Simulation summary

| Formula | Case | Functional | Remark | Result |
|---|---|---|---|---|
| Ge(111) with a monolayer of H (one on each outermost Ge atom) | etch step (*Ge)Si(OH)3 + H2O(g) → *GeH + Si(OH)4(g) (H2O breaking the last Si-Ge back bond), 1.25 nm² cell | r2SCAN+rVV10 | - | Si-O distance at the transition state (a bond that the reaction forms) 1.81 Å; Ge-H distance at the transition state (a bond that the reaction forms) 2.51 Å; oxygen–hydrogen separation in the transition state for the bond that breaks 0.99 angstrom; silicon–germanium separation in the transition state for the bond that breaks 3.11 angstrom |
| amorphous SiO<sub>2</sub> with a free OH density of 1.4 nm⁻² | etch step (*O)2Si(OH)2 + H2O(g) → (*O)Si(OH)3 + *OH (H2O breaking the Si-O back bond; once the site has reacted with 1 H2O), at the Si that starts bonded to O at 1.61, O at 1.62, O at 1.63 and O at 1.63 Å, whose 1.63 Å bond breaks, 1.45 nm² cell | r2SCAN+rVV10 | one patch of a glass that a learned potential made; one site of one small amorphous model; the surface is metastable, as it has a lower form | Si-O distance at the transition state (a bond that the reaction forms) 1.77 Å; O-H distance at the transition state (a bond that the reaction forms) 1.34 Å; oxygen–hydrogen separation in the transition state for the bond that breaks 1.09 angstrom; silicon–oxygen separation in the transition state for the bond that breaks 2.12 angstrom; ν<sub>imag</sub>(TS) (lower bound) 544 cm^-1 |